Computed values

| crystal | space group | system | method | remark | EA [eV] |
|---|---|---|---|---|---|
| Pt4Tl2Bi3I3 | Cm | two-dimensional crystal, 2 ML | PBE | doubtful | 3.8 |